Compound; Space group; Method; Result
YMnCrO5; P21/c, No. 14; r2SCAN+U; "on-site magnetic moment m_Mn 3.24 μ_B; on-site magnetic moment m_Cr 1.87 μ_B"
Co2Si; Pnma, No. 62; r2SCAN; on-site magnetic moment m_Si -0.05 μ_B
CsPtNpS3; Cmcm; r2SCAN+rVV10; "on-site magnetic moment m_Pt -0.20 μ_B; on-site magnetic moment m_Np 2.93 μ_B"
NbV5Mn6; Cmmm, No. 65; r2SCAN; on-site magnetic moment m_Nb -0.92 μ_B
Mn2Ni9Ge; P4/mmm, No. 123; r2SCAN; on-site magnetic moment m_Mn 3.55 μ_B
Ra2VF6; P21/c; r2SCAN+U; on-site magnetic moment m_V 2.23 μ_B
CsScPuBr6; C2, No. 5; r2SCAN+rVV10; "on-site magnetic moment m_Sc 0.31 μ_B; on-site magnetic moment m_Pu 5.22 μ_B"
HfFe4Au; F-43m, No. 216; r2SCAN; "on-site magnetic moment m_Hf -0.51 μ_B; on-site magnetic moment m_Fe 2.61 μ_B; on-site magnetic moment m_Au 0.05 μ_B"
EuMgPb; Pnma; r2SCAN; "on-site magnetic moment m_Eu 6.92 μ_B; on-site magnetic moment m_Pb -0.06 μ_B"
SrAlPuO6; P-31c, No. 163; r2SCAN+U; "on-site magnetic moment m_Pu 1.28 μ_B; on-site magnetic moment m_O -0.08 μ_B"
YScNi10; Pmmm; r2SCAN; "on-site magnetic moment m_Y -0.07 μ_B; on-site magnetic moment m_Sc -0.12 μ_B"
AgCu2CoF8; C2, No. 5; r2SCAN+U+rVV10; "on-site magnetic moment m_Ag 0.55 μ_B; on-site magnetic moment m_Co -2.61 μ_B"
Zr6PdZn; Pm-3; r2SCAN; on-site magnetic moment m_Zr 0.06 μ_B
Pd2Pt3; I4/mmm, No. 139; r2SCAN; on-site magnetic moment m_Pd 0.33 μ_B
MnFePt4Ga2; P4/mmm; r2SCAN; "on-site magnetic moment m_Mn 3.97 μ_B; on-site magnetic moment m_Fe 3.27 μ_B; on-site magnetic moment m_Pt 0.19 μ_B"
Tl2UNpS6; P21/c; r2SCAN+rVV10; "on-site magnetic moment m_U 0.16 μ_B; on-site magnetic moment m_Np 2.88 μ_B"